| Crystal | Symmetry | System | Theory | Result | measured |
|---|---|---|---|---|---|
| ordered Sn0.5Ge0.5N | Ima2 | (010)-oriented surface, 11.5 Å slab | LDA | ionization potential (IP) 4.7 eV | - |
| HfTiZr2O8 | C222 | neutral Ti interstitial, 36-atom cell | PBEsol | max. displacement of host atoms 0.589 Å | - |
| ordered Mg0.5Zn0.5O | P3m1 | (11-20)-oriented surface, 9.8 Å slab | PBEsol | calculated band gap Eg 2.1 eV | Mg0.5Zn0.5O (alloy): band gap 4.5 eV (film) |
| HfGeO4 | F222 | - | PBE | length of lattice vector a 5.446 Å; lattice parameter b 5.448 Å; c lattice constant 10.20 Å; mass density 6.913 g cm⁻³; average nearest-neighbor distance 1.950 Å; average nearest-neighbor distance around Ge (CN = 6) 1.948 Å | - |
| ordered In0.5Ga0.5S | P63mc | - | rVV10 | ΔEf -0.7 eV/atom | - |
| SnBi2Se2S | Imm2 | - | PBE | average nearest-neighbor distance around S (CN = 6) 2.982 Å | - |
| TlI | Cmcm | sheet, 3 layers | HSE06@PBE | electron affinity χ 2.8 eV | TlI (Cmcm): electron affinity 3 eV |
| Ga2ZrScGe2 | Amm2 | neutral scandium on the germanium site (next to 4 Ga, 2 Ge, 4 Sc and 2 Zr), vs. pure elements, 36 atoms/cell | r2SCAN | formation enthalpy 0.1 eV | - |
| Te | - | (001) surface slab, thickness ≈ 10 Å, S substituted for the outermost Te | PBE | E_vac − EF 6.3 eV | - |
| ordered ZnGe0.5Si0.5N2 | Pc | - | WC | volume 11 Å^3/atom | - |
| NiCo | R-3m | (10-10)-oriented surface, 3.5 Å slab | PBEsol | average nearest-neighbor distance 2.349 Å; height difference between the highest and lowest nuclei in the film 2.627 Å; minimum interatomic distance 2.302 Å | - |
| PdLi2O2 | Immm | (010)-oriented surface, 7.6 Å slab | HSE06@PBE | calculated band gap Eg 2.8 eV | - |
| MoTiNa2O6 | R3 | - | PBEsol | mass density 4.220 g cm⁻³; average nearest-neighbor distance 1.944 Å; length of lattice vector a 5.394 Å; c lattice constant 13.39 Å; average nearest-neighbor distance around Na (CN = 6) 2.468 Å | - |
| Zn4CdMgO6 | Pmm2 | copper-on-zinc substitution (site 2 of 2), 1 of 8 replaced | r2SCANh | calculated largest Eg near the Fermi energy 1.494 eV; calculated ε(lowest unoccupied) − ε(highest occupied) 1.494 eV; net spin magnetic moment per cell 1 Bohr magnetons; highest spin moment of any atom 0.724 Bohr magnetons | - |
| W2VGe2Si4 | Fmmm | (010)-oriented surface, 8.0 Å slab | PBE | surface energy 1.9 J/m² | - |
| InCuO2 | R3m | (11-20)-oriented surface, 7.0 Å slab | vdW-DF-cx | ionization potential (IP) 4.6 eV | - |